{"compound": "(10-14) facet of NiCl2", "system": "reaction Ni* + 2 Cl* + 2 HNMe2(g) → Ni vacancy + Ni(NMe2)2(g) + 2 HCl(g) at a top Ni atom (originally bonded to 5 Cl), 1.44 nm² cell", "method": "rev-vdW-DF2//r²SCAN+rVV10", "remark": "r2SCAN+rVV10 missed its lab check on which materials etch; its electronic state is in doubt", "overall reaction energy per removed atom [eV]": 3.77}
{"compound": "bare Cu(111)", "system": "C atom (bonded to 2 H, C and Ga; one of 3 alike) of intact adsorbed GaEt3, coverage 1.14 per nm²", "method": "PBEsol ΔSCF on r²SCAN+rVV10 geometries", "remark": "its lab check passed, but had no case like this", "binding energy of the C 1s photoemission line (zero at the Fermi level, calibrated using one measured line) [eV]": 283.08}
{"compound": "additional Rb atom in F-doped silica glass (SiOF) with 7% F", "system": "charge +1, mean over cells", "method": "DFT (r2SCAN)", "remark": "the glass is a bond-switching model", "QTAIM charge of Rb at the transition state of migration [e]": 0.91, "transition-state total magnetic moment for migration [μ_B]": 0, "dNN(Rb) at the migration transition state [Å]": 2.59, "saddle-point strain energy of the amorphous network during migration [eV]": 0.88}
{"compound": "α-Al2O3", "space_group": "R-3c, #167", "system": "C_Al-Cl_O associate, charge +2, C1 symmetry, atom: the defect's C, with 3 O as neighbours", "method": "DFT (r2SCAN)", "single-atom spring constant k_max along the stiffest direction with all other atoms clamped [eV/Å²]": 72.5, "intermediate principal value of the onsite force-constant tensor Φii (all other atoms clamped) [eV/Å²]": 69.4, "on-site force constant along the softest direction (all other atoms fixed) [eV/Å²]": 22.7}
{"compound": "non-crystalline SiO2 carrying 4.1 OH per nm² of surface", "system": "C atom (in C7H18NSi, which has no bond to the surface; bonded to 3 H and Si; one of 3 alike) of reacted trimethyl(pyrrolidino)silane (turned into C7H18NSi (with H from the slab, with no bond to the surface)), coverage 0.69 per nm²", "method": "r²SCAN ΔSCF on r²SCAN+rVV10 geometries", "remark": "its lab check passed, but had no case like this; one small patch, and a learned potential made the glass; the surface is metastable, as it has a lower form; other products may be lower", "EB(C 1s) (adsorbate-free surface E_vac = 0, calibrated to one experimental line) [eV]": 290.43}
{"compound": "post-abstraction complex for HfF4 + H → HfF3 + HF (gas phase)", "system": "doublet", "method": "ωB97M-V//ωB97X-D3(BJ)", "remark": "not checked against measurements; strong spin-orbit coupling is left out", "ΔH(298 K) relative to separated reactants [kJ mol⁻¹]": 64.7}
{"compound": "gaseous [Y(iPr)3]2", "method": "PBE0-D3(BJ)", "total dipole moment [D]": 1.33, "orbital energy of the HOMO [eV]": -5.12, "theoretical ΔE_HOMO-LUMO [eV]": 4.66, "ZPVE [kJ mol⁻¹]": 1440.0, "standard molar entropy at 298 K [J/(mol K)]": 861, "calculated harmonic wavenumber of the strongest IR absorption band [cm⁻¹]": 2969}
{"compound": "(2×2)-O/Ru(0001) (0.25 ML, hcp hollow)", "system": "O atom (bonded to O, and to 2 Ru of the surface) of intact adsorbed O3, coverage 0.99 per nm²", "method": "r²SCAN ΔSCF on r²SCAN+rVV10 geometries", "remark": "not checked against measurements; at best metastable, as a reacted form is lower", "O 1s binding energy shift relative to O bonded to O in gas-phase O3, after adding the work function of the adsorbate-free surface [eV]": -5.39, "O 1s XPS shift, initial-state part (ref. O bonded to O in O3 gas, Φ of adsorbate-free surface added) [eV]": -0.44, "final-state effect on the oxygen 1s core-level shift from oxygen bonded to another O atom in an isolated O3 molecule after vacuum-level alignment with the adsorbate-free surface's work function [eV]": -4.95}
{"compound": "reaction H2* + Cl* → HCl* + H* on Al/Ni-terminated NiAl(110) precovered with 8.5 Cl per nm²", "system": "0.94 nm² cell", "method": "RPBE//rev-vdW-DF2", "remark": "not checked against measurements", "ΔE of reaction with adsorbates at infinite separation [eV]": -0.08}
{"compound": "gas-phase reaction BiMe2(iBu) → BiMe2 + iBu", "method": "ωB97M-V//PBE0-D3(BJ)", "remark": "not checked against measurements", "bond dissociation enthalpy (BDE) at 298 K [kJ mol⁻¹]": 203.5, "ΔG_rxn at 298 K and 1 bar [kJ mol⁻¹]": 147, "ΔG_rxn at 500 K and 1 bar [kJ mol⁻¹]": 107, "ΔG_rxn at 700 K and 1 bar [kJ mol⁻¹]": 68}
{"compound": "wurtzite-structure (B4) CoO(0001) with 5.7 bridging OH per nm², standing in for the native oxide of cobalt", "system": "tetrakis(dimethylamido)hafnium adsorbed on a full inhibitor layer of acetylacetone (enol) (bound by Hacac + OH* → C5H7O2* + H2O; 2.8 per nm²), less one molecule per cell,, 1.40 nm² cell", "method": "r²SCAN+rVV10", "remark": "it binds more strongly between the inhibitors", "sum of the Bader net atomic charges over the adsorbed molecule [e]": 0.01}
{"compound": "aqueous conversion of [Co(C2H5O7P2)(H2O)4]⁻ (octahedral, quartet, ligand bound by 2 phosphoryl O, protonated at alcohol O and phosphoryl O) to [Co(C2H5O7P2)(H2O)3]⁻ (trigonal bipyramidal, quartet, ligand bound by 2 phosphoryl O, protonated at alcohol O and phosphoryl O)", "system": "balanced by liquid water; ligand, in any protonation state: 1-hydroxyethane-1,1-diphosphonate", "method": "PBE0-D3(BJ)/SMD//B3LYP-D4 with no outer waters", "remark": "not checked against measurements", "ΔG° at 25 °C [kJ mol⁻¹]": 5.1}
{"compound": "dissociative electron attachment to gas-phase AuCl yielding Cl⁻ and Au", "method": "PBE0-D3(BJ)//ωB97X-D3(BJ)", "remark": "not checked against measurements", "minimum energy thermochemically required for the reaction at 0 K [eV]": -0.61}
{"compound": "polar o-Hf0.5Zr0.5O2 co-doped on the cation sublattice with Gd (12.5%) and Ta (12.5%)", "system": "stress-free, one quasi-random Hf12Zr12Gd4Ta4O64 cell, uniform polarization reversal with the polar and spacer layers swapping roles", "method": "r²SCAN+rVV10", "remark": "this method missed its lab check; another path to the same state is lower; real films switch at far lower fields", "ideal coercive field from the steepest point of the switching energy profile, forward [MV/cm]": 10.7, "backward intrinsic coercive field (maximum-slope estimate from the switching path) [MV/cm]": 12.6}
{"compound": "reaction RhCl3* → RhCl2* + Cl* on Si-terminated MnP-type RhSi(011) (axes b < a < c) precovered with 3.8 N(CH3)2 per nm²", "system": "1.58 nm² cell", "method": "harmonic transition-state theory on r²SCAN+rVV10//rev-vdW-DF2", "remark": "the same calculation in rev-vdW-DF2 missed its lab check on clean surfaces' barriers; the layer rearranges into a higher form than its reference, and a lower one may exist; may be too fast, as any rise to the separated fragments isn't counted", "log10 of the reactive uptake coefficient at 300 °C, excluding site blocking by the layer": 0.0}
{"compound": "gaseous Ge(iPr)Cl3", "system": "name: trichloro(isopropyl)germane", "method": "ωB97M-V//ωB97X-D3(BJ)", "remark": "not checked against measurements", "IE_v [eV]": 10.65, "IE_ad [eV]": 9.73, "EA_adiab [eV]": 1.25, "vertical photodetachment energy of the anion [eV]": 3.04}